{"formula": "S6 Se2 V5", "sg": "C2/m", "xc": "r²SCAN", "formation energy [eV/atom]": -1.15}
{"formula": "ScGe2", "sg": "Cmcm", "xc": "r²SCAN", "formation energy [eV/atom]": -0.57}
{"formula": "vanadium tungsten oxide (V2WO8)", "sg": "P21/c", "xc": "r2SCAN+U", "formation energy [eV/atom]": -2.23}
{"formula": "lead titanium tungsten oxide (PbTiWO6)", "sg": "P21/c", "xc": "r²SCAN", "formation energy [eV/atom]": -2.46}
{"formula": "Mg3AlHfTi3N8", "sg": "R-3m", "xc": "GGA-PBEsol", "formation energy [eV/atom]": -1.49}
{"formula": "Hg2SiSe4", "sg": "P-42m", "xc": "r²SCAN", "formation energy [eV/atom]": -0.35}
{"formula": "Nb4SiBi2", "sg": "I4/mcm", "xc": "r2SCAN+rVV10", "formation energy [eV/atom]": -0.34}
{"formula": "Mo2C (dimolybdenum carbide)", "sg": "Pbcn", "measured": "formation enthalpy = -52.3 kJ/mol (orthorhombic, 298 K)", "xc": "LDA", "formation energy [eV/atom]": -0.20}
{"formula": "B6 Cu1 Mo1 Nb5 Ni1", "sg": "Cm", "xc": "r²SCAN", "formation energy [eV/atom]": -0.65}
{"formula": "lutetium tin oxide (Lu2Sn4O7)", "sg": "P21", "xc": "r²SCAN", "formation energy [eV/atom]": -2.31}
{"formula": "Al1 Cr1 Fe14 Si6 Ti6", "sg": "R-3", "xc": "r²SCAN", "formation energy [eV/atom]": -0.43}
{"formula": "In4GaPb5", "sg": "P4/mmm", "xc": "GGA-PBEsol", "formation energy [eV/atom]": 0.02}
{"formula": "Br2 Cs1 Ga1 S1", "sg": "P-1", "xc": "HSE06", "formation energy [eV/atom]": -1.33}
{"formula": "Fe2 O3 Pr2 Te2", "sg": "I4/mmm", "xc": "r²SCAN", "formation energy [eV/atom]": -2.01}
{"formula": "calcium lutetium indium selenide (Ca2LuInSe4)", "sg": "Cmmm", "xc": "r²SCAN", "formation energy [eV/atom]": -1.85}
{"formula": "Bi2 F9 O6 Y5", "sg": "Cm", "xc": "r²SCAN", "formation energy [eV/atom]": -3.64}
{"formula": "lutetium scandium aluminum oxide (Lu2ScAlO6)", "sg": "P21/c", "xc": "r²SCAN", "formation energy [eV/atom]": -3.70}
{"formula": "As2 Cd5 Ge1 S4", "sg": "P-4m2", "xc": "r²SCAN", "formation energy [eV/atom]": -0.56}
{"formula": "scandium zirconium nitride (Sc20Zr7N26)", "sg": "R3m", "xc": "r²SCAN", "formation energy [eV/atom]": -2.12}
{"formula": "Al1 As4 Cu1 Ge1 Si1", "sg": "I-4", "xc": "r²SCAN", "formation energy [eV/atom]": -0.22}
{"formula": "As1 C1 F7 O1", "sg": "Cm", "xc": "r2SCAN+rVV10", "formation energy [eV/atom]": -2.04}
{"formula": "K2 S4 Si1 Zn1", "sg": "C2/c", "xc": "HSE06", "formation energy [eV/atom]": -1.16}
{"formula": "CuAu3Ga4Al4 intermetallic", "sg": "P-43m", "xc": "r²SCAN", "formation energy [eV/atom]": -0.30}
{"formula": "BeAlB", "sg": "P-6m2", "xc": "r²SCAN", "formation energy [eV/atom]": 0.20}
{"formula": "Mg3TiNi2 intermetallic", "sg": "Fd-3m", "xc": "r²SCAN", "formation energy [eV/atom]": -0.25}
{"formula": "lithium beryllium antimonide (LiBeSb)", "sg": "R3m", "xc": "r2SCAN+rVV10", "formation energy [eV/atom]": -0.34}
{"formula": "tantalum vanadium oxide (TaV2O6)", "sg": "P42/mnm", "xc": "r2SCAN+U", "formation energy [eV/atom]": -2.79}
{"formula": "Ca1 Cu1 K1 Na1 O2", "sg": "I-4m2", "xc": "r²SCAN", "formation energy [eV/atom]": -1.37}
{"formula": "Li2BaW2O8", "sg": "P21/c", "xc": "r²SCAN", "formation energy [eV/atom]": -2.59}
{"formula": "NaMg5CdInO8", "sg": "Pm", "xc": "r²SCAN", "formation energy [eV/atom]": -2.33}
{"formula": "cesium actinium sulfide (CsAcS2)", "sg": "R-3m", "xc": "r2SCAN+rVV10", "formation energy [eV/atom]": -2.19}
{"formula": "sodium iron aluminum hydride (NaFeAlH6)", "sg": "P312", "xc": "r2SCAN+rVV10", "formation energy [eV/atom]": -0.21}